DFT results

We ran LDA on RbZrBr3 (space group P63/mmc) (in the unit cell of RbTiBr3) and found that its calculated band gap is 0.00 eV.

When TaSn2PtSe8 (space group P3m1) is calculated with revTPSS, the density of states within about 0.4 eV of the Fermi level is 0.216 states/eV per atom.

We ran r2SCAN+D3(BJ) on Cu2SnTe3 (space group Imm2) (at 3 GPa) and found that its volume is 26.8 Å³/atom.

We ran HSE06 on Nb5Cd (space group Cmmm) and found that its lowest optical phonon at the zone centre (negative if imaginary) is 96.27 cm⁻¹.